First-principles data

Zr4B3C (Pm-3m); DFT-LDA; density of states within about 0.2 eV of the Fermi level 0.492 states/eV per atom
SSeSn2Te2 (P3m1, trigonal); TASK; density of states within about 0.2 eV of the Fermi level 0.492 states/eV per atom